Simulation summary

Calculations on the tetragonal Ga3Ni2Mn(110) surface (space group P4/mmm) (5.8 Å thick layer) with GGA-PBEsol yield a magnetic moment of 0.5 μB per atom.
Calculations on rhombohedral CuCo4 (space group R-3m) with N12 yield a magnetic moment of 1.2 μB per atom.
With r²SCAN, we obtain for the (11-20) surface of PtNi2Cu3 (space group P3m1) (6.5 Å film) a magnetic moment of 0.3 μB per atom.
Calculations on the (110) surface of NaBa2RuO6 (space group Fm-3m) (11.6 Å film) with HSE yield a magnetic moment of 0.1 μB per atom.